compound; case; functional; remark; closest Mo-Ir separation at the solute atom [angstrom]; atoms-in-molecules (AIM) charge of the Mo solute atom [e]; V_Vor(Mo solute) [Å³]
Mo at the Ir(111)/bcc Ta(110) coincidence interface; most stable site, one solute atom per 0.77 nm², matched at 6:5 surface cells, rotated by 19.5°, Ta strained by 0.8% and -1.3%; DFT (r2SCAN); an idealized interface, with no sites tried inside the Ta; 2.67; 1.21; 14.1